crystal, symmetry, theory, calculated band-gap energy [eV]
Pb2Sn2SeTe3, C2/m, HSE06, 0.6